First-principles data

r²SCAN predicts that dissolved In in Pd2Si in P-62m (rich limits set by the pure elements or spontaneous vacancies, ignoring other compounds) (remark: this method missed its lab check; this route is in doubt) has an activation energy for Pd-vacancy-mediated diffusion at equilibrium under Pd-rich conditions, referenced to the most stable site of 5.45 eV and an equilibrium E_a for Pd-vacancy-assisted diffusion from the ground-state site, Si-rich of 1.54 eV.